DFT results

SCAN predicts that c-hafnium(IV) nitride has an isotropic shear modulus of 131 GPa, an isotropic Young's modulus of 331 GPa, an isotropic Poisson's ratio of 0.267, an elastic constant C11 of 436 GPa, an elastic constant C12 of 137 GPa and an elastic constant C13 of 137 GPa. rev-vdW-DF2 predicts that hexagonal lanthanum oxysulfide has a lattice constant a of 4.043 Å and a lattice constant c of 6.926 Å. Measurements on it find a = 4.051, c = 6.943 Å (hexagonal).